DFT results

| compound | symmetry | functional | remark | result |
|---|---|---|---|---|
| ordered InSe₀.₅S₀.₅ | P2₁/m, no. 11 | PET-OMAD-S+D3(BJ) (machine-learned potential) | without LO-TO splitting | highest Γ-point phonon frequency 293 cm-1 |
| RuNbO4 | Cmmm | GGA-PBE | - | D(E) averaged from about 0.2 eV below to about 0.2 eV above EF 0.688 states/eV per atom |